When the a-HfO2–crystalline AlRu interface, with 4.5 O/nm² at the interface is calculated with r2SCAN (remark: a learned potential made the glass), the work function of the metal surface exposed by separating the interface is 4.955 eV and the work of separation W_sep without relaxation is 2.903 J m-2.

We ran r2SCAN on the a-HfO2–crystalline Cu interface, with 4.5 O/nm² at the interface (remark: a learned potential made the glass) and found that its work function of the metal surface exposed by separating the interface is 5.857 eV and its work of separation W_sep without relaxation is 2.738 J m-2.

We ran r2SCAN on the a-Al2O3–Pd3Ta interface (remark: a learned potential made the glass) and found that its work function of the metal surface exposed by separating the interface is 4.469 eV and its work of separation W_sep without relaxation is 1.326 J m-2.

We ran r2SCAN on the a-HfO2–largely disordered BeNb interface, with 4.5 O/nm² at the interface (remark: a learned potential made the glass) and found that its work function of the metal surface exposed by separating the interface is 4.310 eV.

When the a-ZrO2–crystalline Ni3W interface, with 2 O/nm² at the interface is calculated with r2SCAN (remark: a learned potential made the glass), the work function of the metal surface exposed by separating the interface is 5.514 eV and the work of separation W_sep without relaxation is 2.887 J m-2.

When the a-ZrO2–HfNb interface is calculated with r2SCAN (remark: a learned potential made the glass), the work function of the metal surface exposed by separating the interface is 3.700 eV and the work of separation W_sep without relaxation is 3.928 J m-2.

We ran r2SCAN on the a-Al2O3–crystalline V3YN4 interface, with 7 O/nm² at the interface (remark: a learned potential made the glass) and found that its work function of the metal surface exposed by separating the interface is 4.260 eV.

We ran r2SCAN on the a-ZrO2–crystalline NbPd interface, with 4.5 O/nm² at the interface (remark: a learned potential made the glass) and found that its work function of the metal surface exposed by separating the interface is 4.960 eV and its work of separation W_sep without relaxation is 3.358 J m-2.

We ran r2SCAN on the a-ZrO2–TaTi interface (remark: a learned potential made the glass) and found that its work function of the metal surface exposed by separating the interface is 3.673 eV and its work of separation W_sep without relaxation is 4.268 J m-2.

When Mo3Co on amorphous ZrO2 is calculated with r2SCAN (remark: a learned potential made the glass), the work function of the metal surface exposed by separating the interface is 4.131 eV and the work of separation W_sep without relaxation is 2.816 J m-2.

When OsW on amorphous ZrO2 is calculated with r2SCAN (remark: a learned potential made the glass), the work function of the metal surface exposed by separating the interface is 4.560 eV and the work of separation W_sep without relaxation is 2.840 J m-2.

When the a-ZrO2–crystalline VWC2 interface, with 4.5 O/nm² at the interface is calculated with r2SCAN (remark: a learned potential made the glass), the work function of the metal surface exposed by separating the interface is 5.387 eV.

We ran r2SCAN on the a-Al2O3–Hf3Ni interface (remark: a learned potential made the glass) and found that its work function of the metal surface exposed by separating the interface is 3.491 eV and its work of separation W_sep without relaxation is 3.642 J m-2.

We ran r2SCAN on the a-Al2O3–crystalline Hf3NbN4 interface, with 4.5 O/nm² at the interface (remark: a learned potential made the glass) and found that its work function of the metal surface exposed by separating the interface is 5.417 eV.

When crystalline TiVN2 on amorphous ZrO2 with 2 O/nm² between them is calculated with r2SCAN (remark: a learned potential made the glass), the work function of the metal surface exposed by separating the interface is 4.790 eV and the work of separation W_sep without relaxation is 3.322 J m-2.

When the a-Al2O3–Y3Ti interface is calculated with r2SCAN (remark: a learned potential made the glass), the work function of the metal surface exposed by separating the interface is 2.913 eV.

We ran r2SCAN on the a-Al2O3–crystalline TiAlN2 interface, with 7 O/nm² at the interface (remark: a learned potential made the glass) and found that its work function of the metal surface exposed by separating the interface is 5.914 eV.

We ran r2SCAN on largely disordered Tl3Hf on amorphous HfSiO4 with 7 O/nm² between them (remark: a learned potential made the glass) and found that its work function of the metal surface exposed by separating the interface is 3.862 eV.

When crystalline HfN on amorphous HfSiO4 with 7 O/nm² between them is calculated with r2SCAN (remark: a learned potential made the glass), the work function of the metal surface exposed by separating the interface is 4.741 eV.

We ran r2SCAN on the a-HfO2–crystalline AlRe interface, with 2 O/nm² at the interface (remark: a learned potential made the glass) and found that its work function of the metal surface exposed by separating the interface is 4.460 eV and its work of separation W_sep without relaxation is 2.469 J m-2.

We ran r2SCAN on the a-ZrO2–crystalline Zr3ScN4 interface (remark: a learned potential made the glass) and found that its work function of the metal surface exposed by separating the interface is 2.191 eV and its work of separation W_sep without relaxation is 2.455 J m-2.

We ran r2SCAN on the a-ZrO2–crystalline HfZrC2 interface, with 7 O/nm² at the interface (remark: a learned potential made the glass) and found that its work function of the metal surface exposed by separating the interface is 5.160 eV.

When the a-HfSiO4–crystalline WN interface, with 7 O/nm² at the interface is calculated with r2SCAN (remark: a learned potential made the glass), the work function of the metal surface exposed by separating the interface is 6.120 eV.

When crystalline TiZrN2 on amorphous ZrO2 with 7 O/nm² between them is calculated with r2SCAN (remark: a learned potential made the glass), the work function of the metal surface exposed by separating the interface is 5.057 eV.

We ran r2SCAN on the a-Al2O3–crystalline V3ZrC4 interface (remark: a learned potential made the glass) and found that its work function of the metal surface exposed by separating the interface is 3.711 eV and its work of separation W_sep without relaxation is 1.142 J m-2.

When crystalline Sc3Zr on amorphous ZrO2 with 4.5 O/nm² between them is calculated with r2SCAN (remark: a learned potential made the glass), the work function of the metal surface exposed by separating the interface is 3.330 eV and the work of separation W_sep without relaxation is 4.370 J m-2.

When the a-HfO2–crystalline IrNb interface, with 2 O/nm² at the interface is calculated with r2SCAN (remark: a learned potential made the glass), the work function of the metal surface exposed by separating the interface is 4.852 eV and the work of separation W_sep without relaxation is 4.075 J m-2.

When the a-ZrO2–Ru3Ir interface is calculated with r2SCAN (remark: a learned potential made the glass), the work function of the metal surface exposed by separating the interface is 4.556 eV and the work of separation W_sep without relaxation is 2.102 J m-2.

We ran r2SCAN on the a-HfO2–crystalline HfTaN2 interface (remark: a learned potential made the glass) and found that its work function of the metal surface exposed by separating the interface is 4.482 eV and its work of separation W_sep without relaxation is 1.435 J m-2.

We ran r2SCAN on Fe3Cr on amorphous ZrO2 (remark: a learned potential made the glass) and found that its work function of the metal surface exposed by separating the interface is 4.135 eV and its work of separation W_sep without relaxation is 2.289 J m-2.

We ran r2SCAN on crystalline ZrAlN2 on amorphous ZrO2 with 4.5 O/nm² between them (remark: a learned potential made the glass) and found that its work function of the metal surface exposed by separating the interface is 5.416 eV.

We ran r2SCAN on the a-HfO2–crystalline Tc3Pt interface, with 7 O/nm² at the interface (remark: a learned potential made the glass) and found that its work function of the metal surface exposed by separating the interface is 6.162 eV and its work of separation W_sep without relaxation is 2.385 J m-2.